Computed values

Formula	Space group	Functional	Result
CeNiP	P6_3/mmc	r²SCAN	plasma frequency 1.14 eV; RMS Fermi velocity 1.10 ×10⁵ m/s; ρ0λ product 57.2 ×10⁻¹⁶ Ω m²; lowest plasma frequency ωp 0.71 eV; highest plasma frequency ωp in any direction 1.30 eV; product of resistivity and electron mean free path along the most favourable axis 47.4 ×10⁻¹⁶ Ω m²
ErIr3B2	P6/mmm	r²SCAN	plasma frequency 4.40 eV; RMS Fermi velocity 5.78 ×10⁵ m/s; ρ0λ product 15.7 ×10⁻¹⁶ Ω m²; lowest plasma frequency ωp 3.31 eV; highest plasma frequency ωp in any direction 6.01 eV; product of resistivity and electron mean free path along the most favourable axis 8.86 ×10⁻¹⁶ Ω m²
GeSbTe2Y4	P2/m	r²SCAN+rVV10	plasma frequency 3.51 eV; RMS Fermi velocity 7.32 ×10⁵ m/s; ρ0λ product 29.5 ×10⁻¹⁶ Ω m²; lowest plasma frequency ωp 3.37 eV; highest plasma frequency ωp in any direction 3.64 eV; product of resistivity and electron mean free path along the most favourable axis 28.3 ×10⁻¹⁶ Ω m²
Ge3LaPd	P2/m	r²SCAN	plasma frequency 3.71 eV; RMS Fermi velocity 5.92 ×10⁵ m/s; ρ0λ product 23.0 ×10⁻¹⁶ Ω m²; lowest plasma frequency ωp 2.26 eV; highest plasma frequency ωp in any direction 4.40 eV; product of resistivity and electron mean free path along the most favourable axis 17.4 ×10⁻¹⁶ Ω m²
skutterudite P3Rh	-	r²SCAN	plasma frequency 0.86 eV; RMS Fermi velocity 2.79 ×10⁵ m/s; ρ0λ product 266 ×10⁻¹⁶ Ω m²
CsRhS3U	Cmcm	r²SCAN+rVV10	plasma frequency 1.49 eV; RMS Fermi velocity 2.35 ×10⁵ m/s; ρ0λ product 67.9 ×10⁻¹⁶ Ω m²; lowest plasma frequency ωp 0.10 eV; highest plasma frequency ωp in any direction 2.54 eV; product of resistivity and electron mean free path along the most favourable axis 23.5 ×10⁻¹⁶ Ω m²
P2PdRhSr	I-4m2	r²SCAN	plasma frequency 3.62 eV; RMS Fermi velocity 3.61 ×10⁵ m/s; ρ0λ product 17.1 ×10⁻¹⁶ Ω m²; lowest plasma frequency ωp 2.85 eV; highest plasma frequency ωp in any direction 4.80 eV; product of resistivity and electron mean free path along the most favourable axis 10.7 ×10⁻¹⁶ Ω m²
B6TaY2	P6/mmm	r²SCAN	plasma frequency 4.66 eV; RMS Fermi velocity 6.77 ×10⁵ m/s; ρ0λ product 16.3 ×10⁻¹⁶ Ω m²; lowest plasma frequency ωp 4.49 eV; highest plasma frequency ωp in any direction 4.98 eV; product of resistivity and electron mean free path along the most favourable axis 16.0 ×10⁻¹⁶ Ω m²
Cr3Ni12Ti	P4/mmm	r²SCAN	plasma frequency 3.12 eV; RMS Fermi velocity 2.26 ×10⁵ m/s; ρ0λ product 14.8 ×10⁻¹⁶ Ω m²; lowest plasma frequency ωp 2.42 eV; highest plasma frequency ωp in any direction 3.42 eV; product of resistivity and electron mean free path along the most favourable axis 12.0 ×10⁻¹⁶ Ω m²
CuS2Se2V2	F-43m	r²SCAN	plasma frequency 0.69 eV; RMS Fermi velocity 1.33 ×10⁵ m/s; ρ0λ product 205 ×10⁻¹⁶ Ω m²; current spin polarisation P -85 %
La3P2S	Immm	r²SCAN+rVV10	plasma frequency 3.73 eV; RMS Fermi velocity 7.11 ×10⁵ m/s; ρ0λ product 25.5 ×10⁻¹⁶ Ω m²; lowest plasma frequency ωp 3.38 eV; highest plasma frequency ωp in any direction 3.93 eV; product of resistivity and electron mean free path along the most favourable axis 23.3 ×10⁻¹⁶ Ω m²
AgAl2Ga9	C2/m	r²SCAN	plasma frequency 8.40 eV; RMS Fermi velocity 12.4 ×10⁵ m/s; ρ0λ product 9.13 ×10⁻¹⁶ Ω m²; lowest plasma frequency ωp 7.28 eV; highest plasma frequency ωp in any direction 8.97 eV; product of resistivity and electron mean free path along the most favourable axis 8.01 ×10⁻¹⁶ Ω m²
FeRu5V4	P4/mmm	r²SCAN	plasma frequency 4.27 eV; RMS Fermi velocity 3.25 ×10⁵ m/s; ρ0λ product 9.85 ×10⁻¹⁶ Ω m²; lowest plasma frequency ωp 3.46 eV; highest plasma frequency ωp in any direction 4.62 eV; product of resistivity and electron mean free path along the most favourable axis 8.38 ×10⁻¹⁶ Ω m²
Hf3Rh	P4/mmm	r²SCAN	plasma frequency 4.20 eV; RMS Fermi velocity 3.73 ×10⁵ m/s; ρ0λ product 11.1 ×10⁻¹⁶ Ω m²; lowest plasma frequency ωp 3.93 eV; highest plasma frequency ωp in any direction 4.33 eV; product of resistivity and electron mean free path along the most favourable axis 10.6 ×10⁻¹⁶ Ω m²
CrNb2Ru	Fm-3m	r²SCAN	plasma frequency 4.19 eV; RMS Fermi velocity 5.18 ×10⁵ m/s; ρ0λ product 15.8 ×10⁻¹⁶ Ω m²
MoTiVZn	P4mm	r²SCAN	plasma frequency 3.10 eV; RMS Fermi velocity 2.61 ×10⁵ m/s; ρ0λ product 14.3 ×10⁻¹⁶ Ω m²; lowest plasma frequency ωp 2.29 eV; highest plasma frequency ωp in any direction 3.44 eV; product of resistivity and electron mean free path along the most favourable axis 11.9 ×10⁻¹⁶ Ω m²
As2CoTa6	P-62m	r²SCAN	plasma frequency 3.33 eV; RMS Fermi velocity 2.93 ×10⁵ m/s; ρ0λ product 14.1 ×10⁻¹⁶ Ω m²; lowest plasma frequency ωp 3.11 eV; highest plasma frequency ωp in any direction 3.74 eV; product of resistivity and electron mean free path along the most favourable axis 10.7 ×10⁻¹⁶ Ω m²
AuHf2NV	P4/mmm	r²SCAN	plasma frequency 3.29 eV; RMS Fermi velocity 4.54 ×10⁵ m/s; ρ0λ product 22.1 ×10⁻¹⁶ Ω m²; lowest plasma frequency ωp 3.27 eV; highest plasma frequency ωp in any direction 3.34 eV; product of resistivity and electron mean free path along the most favourable axis 19.4 ×10⁻¹⁶ Ω m²
Ba2Au4InGe3	P-4m2	r²SCAN	plasma frequency 4.51 eV; RMS Fermi velocity 6.51 ×10⁵ m/s; ρ0λ product 16.2 ×10⁻¹⁶ Ω m²; lowest plasma frequency ωp 3.54 eV; highest plasma frequency ωp in any direction 4.92 eV; product of resistivity and electron mean free path along the most favourable axis 13.8 ×10⁻¹⁶ Ω m²
RhSr	P6_3/mmc	r²SCAN	plasma frequency 4.90 eV; RMS Fermi velocity 8.54 ×10⁵ m/s; ρ0λ product 18.3 ×10⁻¹⁶ Ω m²; lowest plasma frequency ωp 1.58 eV; highest plasma frequency ωp in any direction 8.20 eV; product of resistivity and electron mean free path along the most favourable axis 6.71 ×10⁻¹⁶ Ω m²
AmBi3Ce2	P-3m1	r²SCAN+rVV10	plasma frequency 1.74 eV; RMS Fermi velocity 1.80 ×10⁵ m/s; ρ0λ product 39.6 ×10⁻¹⁶ Ω m²; lowest plasma frequency ωp 1.33 eV; highest plasma frequency ωp in any direction 1.92 eV; product of resistivity and electron mean free path along the most favourable axis 31.9 ×10⁻¹⁶ Ω m²
Au5Ba2Ge2	P4/mmm	r²SCAN	plasma frequency 4.48 eV; RMS Fermi velocity 7.61 ×10⁵ m/s; ρ0λ product 21.2 ×10⁻¹⁶ Ω m²; lowest plasma frequency ωp 2.51 eV; highest plasma frequency ωp in any direction 5.19 eV; product of resistivity and electron mean free path along the most favourable axis 16.6 ×10⁻¹⁶ Ω m²
Cr2NiTe6	P-31m	r²SCAN+rVV10	plasma frequency 3.23 eV; RMS Fermi velocity 5.09 ×10⁵ m/s; ρ0λ product 25.0 ×10⁻¹⁶ Ω m²; lowest plasma frequency ωp 2.26 eV; highest plasma frequency ωp in any direction 3.62 eV; product of resistivity and electron mean free path along the most favourable axis 19.9 ×10⁻¹⁶ Ω m²
AgAl2Cu2	P4/mbm	r²SCAN	plasma frequency 5.61 eV; RMS Fermi velocity 9.08 ×10⁵ m/s; ρ0λ product 15.2 ×10⁻¹⁶ Ω m²; lowest plasma frequency ωp 5.36 eV; highest plasma frequency ωp in any direction 6.07 eV; product of resistivity and electron mean free path along the most favourable axis 13.8 ×10⁻¹⁶ Ω m²